Crystal, Symmetry, Functional, Remark, Formation enthalpy [eV atom⁻¹]
In2GaAlN4, "R3m, no. 160", LDA, -, -0.77
HfTiZr2S8, "C2/m, no. 12", PET-MAD-S 1.6 (machine-learned potential), -, -1.74
MoPtS4, P-6m2, GGA-PBE, doubtful: it includes the strain energy of another functional's geometry, -0.34
Sn3TiS4Se4, "P-3m1, no. 164", r²SCAN+D3(BJ), -, -0.71